r2SCAN gives the Rh<sub>2</sub>Mg<sub>3</sub>Sc<sub>3</sub>(11-20) surface (#189) (top layer half a plane of Sc, then Sc) a work function of 3.13 eV. r2SCAN gives the Pt<sub>3</sub>YB(100) surface (#99) (top layer half a plane of YPt, then Pt<sub>2</sub>B) a work function of 3.53 eV. r2SCAN predicts that the Zn<sub>2</sub>Ca<sub>3</sub>Ba(001) surface (#99) (top layer Ba, then Zn) has a work function of 2.61 eV. r2SCAN predicts that the V<sub>4</sub>Pd<sub>3</sub>CaO<sub>12</sub>(211) surface (#204) (top layer O, then CaV (out of CaPdV<sub>2</sub>), O, O and O) has a work function of 4.88 eV. r2SCAN predicts that the GaTi<sub>4</sub>C<sub>2</sub>(001) surface (#63) (top layer TiGa, then Ti) has a work function of 4.13 eV. r2SCAN gives the Pd<sub>3</sub>Ni(100) surface (#123) (top layer half a plane of NiPd, then 2 Pd) a work function of 4.64 eV. r2SCAN gives the niobium indium carbide MAX phase(10-11) surface (top layer Nb, then C) a work function of 3.55 eV. r2SCAN predicts that the Sn<sub>2</sub>Ta(011) surface (#70) (top layer Sn, then Ta) has a work function of 4.30 eV. r2SCAN predicts that the FeAg<sub>3</sub>F<sub>8</sub>(010) surface (#1) (top layer F, then AgF) has a work function of 7.11 eV. r2SCAN gives the Rh<sub>2</sub>As(100) surface (#225) (top layer As, then 2 Rh) a work function of 4.60 eV. r2SCAN predicts that the Ir<sub>3</sub>Th<sub>7</sub>(10-11) surface (#186) (top layer Ir, then 3 Th and 2 Th) has a work function of 3.17 eV. r2SCAN gives the (001) surface of Y2Pd5Si2 (P4/mmm) (ending in YPd over 2 Pd) a work function of 3.63 eV. r2SCAN gives a (001)-oriented surface of CuMg7O8 (P4/mmm) (CuMgO2-terminated, with Mg2O2 beneath) a work function of 4.57 eV. r2SCAN gives the (10-10) surface plane of dichromium phosphide (Cr<sub>2</sub>P) (#189) (top layer Cr, then P) a work function of 4.49 eV. r2SCAN predicts that the (131) surface of Sc6GeS5 (C2/m) (ending in Sc6GeS5 over Sc6GeS5) has a work function of 2.98 eV. r2SCAN gives the Ru<sub>3</sub>Ta(110) surface (#221) (top layer half a plane of Ru, then TaRu) a work function of 4.29 eV. r2SCAN gives the Pd<sub>5</sub>S<sub>2</sub>(20-1) surface (#15) (top layer S, then Pd) a work function of 5.15 eV. r2SCAN predicts that the Y<sub>4</sub>Si<sub>3</sub>(211) surface (#220) (top layer Y, then Y and Si) has a work function of 2.41 eV. r2SCAN predicts that the Al<sub>8</sub>Fe<sub>4</sub>Hf(110) surface (#139) (top layer 2 Fe, then 2 Al) has a work function of 4.12 eV. r2SCAN gives the Ti<sub>5</sub>NaSe<sub>8</sub>(100) surface (#12) (top layer Se, then Ti) a work function of 4.66 eV. r2SCAN gives the GaNiBi<sub>2</sub>O<sub>6</sub>(0001) surface (#146) (top layer Bi, then 3 O) a work function of 3.89 eV. r2SCAN gives the CuZrSiP(001) surface (#129) (top layer 2 Cu, then P) a work function of 4.92 eV. r2SCAN predicts that the (110) surface of LaCoC2 (Cc) (ending in half a plane of La over Co) has a work function of 2.42 eV. r2SCAN gives the (001) surface of Mn5Ir (Cmmm) (ending in Mn2Ir over 3 Mn) a work function of 4.30 eV.